DFT results

RhIn2 in Fmmm was studied in PBEsol+DMFT, where its largest lasting moment of a d shell in the paramagnet equals 0.057 μB, its largest instantaneous moment of a d shell equals 1.126 μB and its mass enhancement of the quasiparticles equals 1.063. ordered Sc0.5In0.25Ga0.25N in Ima2, No. 46 (at p = 2.5 GPa) was studied in hybrid DFT (HSE06), where its volume equals 13.7 Å³/atom. Within HSE12, K3BSb2 in C2/c, No. 15 (constrained to the K3BAs2 lattice) is found to have a calculated smallest direct gap of 2.111 eV. WNb3C2N2 in P3m1, No. 156 was studied in DFT-PBEsol, where its bulk modulus equals 335 GPa. Within G0W0+BSE, Mg2SnSiN4 in I-4 (-4.5% biaxial strain in the (001) plane, other dimensions held) is found to have a refractive index at 589 nm with excitons of 2.208. TaWMoN3 in R3, No. 146 was studied in DFT (r2SCAN), where its formation energy equals -0.64 eV/atom. Within r2SCAN+SOC, Ta4MoIr3 in I4/mmm, No. 139 (remark: doubtful: it includes the strain energy of another functional's geometry) is found to have a formation energy of -0.41 eV/atom. Within TASK, CsHgN3O6 in R3, No. 146 (under biaxial strain of -1.5% in the (0001) plane) (remark: doubtful) is found to have a hole mass (harmonic mean over directions) of 1.327 m_e. Within PBEsol+DMFT, Nb3W5 in Im-3m is found to have a largest lasting moment of a d shell in the paramagnet of 0.047 μB, a largest instantaneous moment of a d shell of 1.700 μB and a mass enhancement of the quasiparticles of 1.024. Within DFT-PBEsol, NaLaIn2Cl6 in R3, No. 146 (remark: doubtful) is found to have a hole mass (harmonic mean over directions) of 4.131 m_e. C10H10Cl4N2Zn in P21/c, No. 14 was studied in OFR2 (remark: doubtful: it includes the strain energy of another functional's geometry), where its formation energy equals -0.29 eV/atom. delafossite CuAlO2 in R-3m (+2% uniaxial strain along [0001]) was studied in DFT (LDA), where its mean electron effective mass equals 0.68 m_e.